DFT results

Within r2SCAN meta-GGA, Hf<sub>2</sub>MnZn<sub>6</sub> (space group P-3m1, #164) is found to have a main component V<sub>zz</sub> of the EFG tensor at Hf of 16.2 ×10²¹ V/m², a η of the EFG at Hf of 0.01, an unsigned quadrupole coupling constant (QCC) of Hf of 1323 MHz, a maximum hafnium nuclear quadrupole resonance (NQR) frequency of 283 MHz, a main component V<sub>zz</sub> of the EFG tensor at Mn of 1.46 ×10²¹ V/m² and a η of the EFG at Mn of 0.19.
C<sub>12</sub>H<sub>17</sub>IO<sub>3</sub> (space group P2<sub>1</sub>, #4) was studied in r2SCAN+rVV10, where its main component V<sub>zz</sub> of the EFG tensor at I equals 96.0 ×10²¹ V/m², its η of the EFG at I equals 0.05, its unsigned quadrupole coupling constant (QCC) of I equals 1597 MHz and its maximum iodine nuclear quadrupole resonance (NQR) frequency equals 479 MHz.